Simulation summary

| Compound | Space group | Case | Method | Remark | Result |
|---|---|---|---|---|---|
| single zirconium atom adsorbed on the Si/Zr-terminated (211) face of Zr2Si in the CuAl2 structure | - | bulk-terminated, minimum-surface-energy termination | DFT (PBEsol) | not checked against measurements; uses lower magnetic states in which it wasn't relaxed; this ideal face wouldn't be stable in equilibrium | effective formation energy (against the bulk, stoichiometric crystal at 300 °C) 0.99 eV |
| α-cristobalite SiO2(101) with 4.9 single silanols per nm² | - | band of the bend of OH bonded to Hf (mixed with the torsion of OH bonded to Si; one mode per cell) at the reacting site after the step O-HfCl3* + H2O → O-HfCl2(OH)* + HCl (earlier: HfCl4 binds at O-H and loses Cl as HCl), 1.6 nm² cell | r²SCAN+rVV10 | not checked against measurements; the product may have lower forms | infrared intensity (per cell, field normal to the surface) 20 km/mol |
| the aqueous cleavage of the Si-Si bond of Si(SiH3)2F-SiH3 (a cluster model of silicon) by OH⁻ | - | 3 further explicit waters, etchant at 1 mol/L, associative path | ωB97M-V/SMD//B3LYP-D4 | this method missed its lab check; in ωB97M-V/SMD it lies below a neighboring minimum, so is no barrier from that side | Gibbs energy of the first transition state relative to the separated reactants (Si-O forms and H transfer, 25 °C) 16.3 kJ/mol |
| hydroxylated α-Al2O3(0001) surface with 15.3 bridging OH groups per nm² | - | band of the symmetric Si-C stretch of CH3 bonded to Si (mixed with the skeletal bend at Si bonded to two C, N and O; one mode per cell) at the reacting site after the step O-H* + SiMe2(NMe2)2 → O-SiMe2(NMe2)* + HNMe2, supercell cross-section 1.4 nm² | DFT (PBEsol) | not checked against measurements; the product may have lower forms; rough, from few k-points | infrared intensity (per cell, summed over both in-plane directions) 120 km/mol |
| bond scission of adsorbed CH3CH2C(O)CHCHCHCH that gives CH3CHC(O)CHCHCHCH* and H* on nickel (111) | - | - | harmonic transition-state theory on r²SCAN+rVV10//rev-vdW-DF2 | the same calculation in rev-vdW-DF2 missed its lab check on barriers | log10 of the forward rate constant in s⁻¹ (200 °C) 9.8; log10 of the forward rate constant in s⁻¹ (300 °C) 10.3; log10 of the forward rate constant in s⁻¹ (400 °C) 10.7 |
| amorphous InGaZnO4 | - | In atom (bonded to 6 O; 2.63 Å from the defect) at interstitial H (charge +1; as a hydroxyl; nearest metals Zn at 2.5 Å, Zn at 2.5 Å, In at 2.6 Å, In at 2.8 Å and In at 3.1 Å) | HSE06 on r²SCAN geometries | such values missed their lab check, which had only other elements; a learned potential made the glass; includes a lasting rearrangement of the glass | quadrupole coupling C_Q of ¹¹⁵In 281 MHz |
| [WO2(C6H4NO2)(OH)(H2O)]⁰(aq) | - | distorted octahedral, singlet, ligand bound by 1 carboxyl O and 1 ring N; ligand, in any protonation state: picolinate | ωB97M-V/SMD//B3LYP-D4 with no outer waters | - | HOMO energy -10.252 eV; LUMO energy (may be a diffuse state) -0.295 eV; continuum solvation energy -159.7 kJ/mol; dipole moment 17.50 D |
| W | Im-3m | substitutional Ta (W site) at the 1/2⟨111⟩ dislocation of screw character, b = 1/2⟨111⟩, ξ ∥ ⟨111⟩, defect repeated periodically every 8.2 Å along the line | DFT (PBEsol) | the same calculation in r2SCAN missed its lab check; only the best place tried, as it's hardly bound or is repelled | binding energy to the dislocation (positive if they attract) 0.00 eV |